Simulation summary

formula; system; theory; remark; result
(100) surface of Si0.5Ge0.5 in the 2×1 reconstruction with one H at each end of every dimer; etch step (*GeH)(*Si)2SiH + Cl2(g) → (*Si)2SiHCl + *GeHCl (Cl2 breaking the Si-Ge dimer bond), initial d(Si–H) = 1.49 Å, d(Si–Si) = 2.35 and 2.36 Å, d(Si–Ge) = 2.46 Å at the reacting Si, 2.46 Å bond cleaved, 1.22 nm² supercell; HSE06-D3(BJ)//r2SCAN+rVV10 with a ωB97M-V cluster correction; "r2SCAN+rVV10 missed its lab check on barriers; a lower path may exist; for an etchant aimed at that atom, though a free one may go elsewhere; one random arrangement of the alloy"; "intrinsic activation barrier (referenced to the adsorbed reactants) 0.87 eV; barrier height relative to the separated reactants 0.69 eV; overall activation barrier ΔE‡ (largest uphill difference between any state and a subsequent one) 0.87 eV"
Ge(111) with one Br on each top Ge atom; etch step (*Ge)3GeBr + HF(g) → (*Ge)3GeF + HBr(g) (HF replacing Br), 1.25 nm² slab cell; rev-vdW-DF2//r2SCAN+rVV10; "r2SCAN+rVV10 missed its lab check on barriers; a higher saddle may lie on the way"; "ΔE‡ relative to the adsorbed state 1.34 eV; TS energy relative to separated reactants 1.17 eV; reverse barrier from the adsorbed products 0.95 eV"
GaAs(100)-(2 × 2) As-dimer surface, each dimer holding one H; etch step *Ga + *AsH + HCl(g) + H2O(g) → *Ga-Cl + *AsH-H + H2O(g) (HCl splitting its H-Cl bond over Ga and AsH, with H2O as the proton's relay), 1.28 nm² slab cell; ωB97M-V//r2SCAN+rVV10; not checked against measurements; "ΔE‡ relative to the adsorbed state 1.01 eV; TS energy relative to separated reactants 0.32 eV; reverse barrier from the adsorbed products 1.41 eV"
hydroxylated α-cristobalite SiO2(101) (4.9 OH/nm², single silanols); "etch step (*NH)2(*O)SiF + HF(g) + H2O(g) → (*NH)2SiF2 + *OH + H2O(g) (HF breaking the Si-O back bond, with H2O as the proton's relay; NH in place of two of the site's O neighbours), A_cell = 1.63 nm²"; HSE06-D3(BJ)//r2SCAN+rVV10; "r2SCAN+rVV10 missed its lab check on barriers; a lower path may exist"; "intrinsic activation barrier (referenced to the adsorbed reactants) 1.99 eV; barrier height relative to the separated reactants 0.77 eV; reverse barrier from the adsorbed products 1.49 eV"
clean adatom-covered Si(111)-(2×2) surface; "reaction P(SiH3)3(g) → P(SiH3)2* + SiH3* (dissociative adsorption; P(SiH3)2 goes to the Si adatom and SiH3 to the Si rest atom) at an adatom and the nearest rest atom (bare Si and bare Si), in-plane supercell area 1.54 nm²"; HSE06-D3(BJ)//r2SCAN+rVV10; "r2SCAN+rVV10 missed its lab check on barriers; a spin crossing wasn't calculated; its electronic state is in doubt; the surface has already gained unpaired spins"; "transition-state energy relative to the adsorbed state 0.17 eV; Ea,overall (largest energy increase from any state to a later one) 0.17 eV"
F-terminated α-Al2O3(0001) (15.3 F/nm²); ligand transfer F* + BI3 → I* + BFI2, which hands I to a top Al atom (originally bonded to 3 O and 3 F), 1.37 nm² slab cell; ωB97M-V//r2SCAN+rVV10; "r2SCAN+rVV10 missed its lab check on barriers; a surface atom is also pulled from its site"; "ΔE‡ relative to the adsorbed state 2.79 eV; TS energy relative to separated reactants 2.33 eV; reverse barrier from the adsorbed products 0.84 eV; overall barrier including desorption (largest rise from any state to a later one) 2.79 eV"
amorphous Si3N4 with 4.3 NH2 and 4.3 NH per nm²; etch step (*N)2(*NH)SiF + HF(g) → (*N)(*NH)SiF2 + *NH (HF breaking the Si-N back bond (to *N), with a neighbouring group of the surface as the proton's relay), at the Si that starts bonded to F at 1.61, N at 1.70, N at 1.78 and N at 1.82 Å, whose 1.82 Å bond breaks, 1.16 nm² cell; RPBE//r2SCAN+rVV10; "r2SCAN+rVV10 missed its lab check on barriers; its edge-sharing tetrahedra may be unusually reactive; one patch of a glass that a learned potential made; one site of one small amorphous model; the surface is metastable, as it has a lower form"; "barrier from an intermediate, ΔEa 1.09 eV; barrier height relative to the separated reactants 0.64 eV; backward activation energy Ea,b 2.32 eV"
otherwise H-covered diamond(001)-2×1; reaction CH3* + H* → CH4(g) (recombinative desorption) at the two atoms of one dimer (C-CH3 and C-H), 1.01 nm² cell; RPBE//r2SCAN+rVV10; "r2SCAN+rVV10 missed its lab check on barriers; a higher saddle may lie on the way; the saddle covers only part of the step"; "barrier height 3.63 eV; reverse barrier from the adsorbed products 1.41 eV"
otherwise clean GaP(110); "reaction Ga(CH3)2* → GaCH3* + CH3* (decomposition of an adsorbed fragment; the group's CH3 moves to a surface Ga atom that is bonded to its site, and its Ga atom bonds to a surface Ga atom that is bonded to its site) at two bonded surface atoms (Ga-CH3 and P-Ga(CH3)2), A_cell = 1.25 nm²"; RPBE//r2SCAN+rVV10; r2SCAN+rVV10 missed its lab check on barriers; "activation energy Ea 0.48 eV; barrier ΔE‡ to the back reaction 0.34 eV"
OH- and H-covered AlN(10-10), each outermost Al bearing one OH and each outermost N one H; reaction O-H* + InMe3 → O-InMe2* + CH4 (first ligand exchange), in-plane supercell area 0.93 nm²; rev-vdW-DF2//r2SCAN+rVV10; r2SCAN+rVV10 missed its lab check on barriers; "transition-state energy relative to the adsorbed state 0.59 eV; transition state energy with respect to the isolated reactants -0.19 eV; reverse barrier from the adsorbed products 1.59 eV; overall energy barrier including desorption (largest rise from any state to a later one) 0.59 eV"
hydroxylated h-La2O3(0001) with 10.0 OH/nm²; "reaction O-H* + O-Ti(NMe2)3* → (O)2Ti(NMe2)2* + HNMe2 (later ligand exchange; following O-H* + Ti(NMe2)4 → O-Ti(NMe2)3* + HNMe2; the grafted Ti is bonded to one O and one OH of the surface), in-plane supercell area 1.20 nm²"; HSE06-D3(BJ)//r2SCAN+rVV10; r2SCAN+rVV10 missed its lab check on barriers; "barrier height 0.25 eV; reverse barrier from the adsorbed products 0.11 eV"